Simulation summary

formula & symmetry & method & theoretical band gap [eV] \\
\hline
Hf$_{3}$TiCr$_{2}$Ir$_{2}$ & No. 107 & optPBE-vdW & 0.00 \\